Calculated properties

r2SCAN predicts that Ta4ZnGa (#124) has an imaginary dielectric function ε_2 (interband only) at 0.5 eV of 39, an imaginary dielectric function ε_2 (interband only) at 0.75 eV of 30, an imaginary dielectric function ε_2 (interband only) at 1 eV of 29, an imaginary dielectric function ε_2 (interband only) at 1.25 eV of 26, an imaginary dielectric function ε_2 (interband only) at 1.5 eV of 23 and an imaginary dielectric function ε_2 (interband only) at 2 eV of 22. r2SCAN predicts that BaPtGe (P213) has a CIE L* of 72, a CIE a* of 0.00, a color parameter b* of -2 and a CIELAB chroma C* of 2. r2SCAN+rVV10 gives Hg2GePo4 (#82) an average QTAIM atomic volume of Hg of 31.4 Å³, an average QTAIM atomic volume of Ge of 23.8 Å³ and an average QTAIM atomic volume of Po of 39.9 Å³. r2SCAN shifted to the HSE06 gap+SOC predicts that double perovskite Ba2ZnUO6 has a refractive index n (λ → ∞) of 2.04, an optical permittivity ε_opt of 4.18, a n(589 nm) of 2.09, a ν_d of 32, a photon energy at which the direct absorption coefficient reaches 1 μm⁻¹ of 3.94 eV and a calculated energy difference ΔE (absorption onset minus band gap) of 0.64 eV. r2SCAN predicts that Ca2IrAuC (P4/mmm) has a shear elastic modulus of 45.0 GPa, a tensile modulus of 115 GPa, a Poisson ratio of 0.28, a calculated density of 8.00 g/cm³, a bulk modulus of elasticity of 74.9 GPa and a universal anisotropy of 4.0. HSE06 gives Cs2KNbPo4 (I-42m) a calculated lowest direct bandgap of 1.51 eV, a calculated band gap including spin-orbit coupling of 1.04 eV and a calculated smallest direct gap including spin–orbit coupling (SOC) of 1.04 eV. r2SCAN gives MgIn (#123) a bulk resistivity times mean free path along the axis where the product is largest of 8.81 ×10⁻¹⁶ Ω m². r2SCAN predicts that Mg4Ag5Zn (#123) has an atomic volume of 17.5 Å³/atom. r2SCAN+rVV10 shifted to the HSE06 gap predicts that C30H32N2 (#2) has a refractive index n (λ → ∞) of 1.74, an optical permittivity ε_opt of 3.03, a n(589 nm) of 1.78, a Δn(λ → ∞) of 0.181, a birefringence at a wavelength of 589 nm of 0.200 and a ν_d of 28. r2SCAN predicts that RbHg2F5 (#63) has an energy above the hull (EAH) of 37 meV atom⁻¹, an atomisation energy per atom of 2.69 eV per atom, a calculated density of 6.30 g/cm³ and a formation energy with SOC of -1.913 eV per atom. r2SCAN predicts that CrRuRh4 (#12) has an electric field gradient V_zz at Cr of 0.32 ×10²¹ V/m², a Cr-site field-gradient asymmetry parameter of 0.88, an abs(C_Q) for Cr of 1.15 MHz, a Cr NQR frequency ν_NQR (highest line) of 0.644 MHz, an electric field gradient V_zz at Ru of -2.35 ×10²¹ V/m² and a Ru-site field-gradient asymmetry parameter of 0.07. HSE06 gives RbFeAs2O7 (P-1) a calculated E_g of 4.21 eV. r2SCAN+rVV10 predicts that TlIn2I3 (#11) has a shortest In–I bond length of 3.13 Å and a shortest Tl–I bond length of 3.38 Å. r2SCAN predicts that Nb3V3N (#227) has a formation energy of -0.51 eV per atom. r2SCAN+U shifted to the HSE06 gap gives AgNiFeF6 (P-31c) a photon energy at which the direct absorption coefficient reaches 1 μm⁻¹ of 3.27 eV, a calculated energy difference ΔE (absorption onset minus band gap) of 0.05 eV, a photon energy at which the direct absorption coefficient reaches 10 μm⁻¹ of 3.33 eV, a direct absorption coefficient at 589 nm of 0.00 per μm and a η_max of an ideal 0.5 μm thick solar cell (direct transitions only) of 1.7 %. r2SCAN predicts that CaY4Pt5 (P4/mmm) has an atomic volume of 21.1 Å³/atom.